DFT results

MgFeS2O8 (C2/m) (1 + 1 superlattice) was studied in GGA-PBE, where its mean distance from Fe to its 6 nearest neighbours equals 2.172 Å and its mean distance from Mg to its 6 nearest neighbours equals 2.113 Å.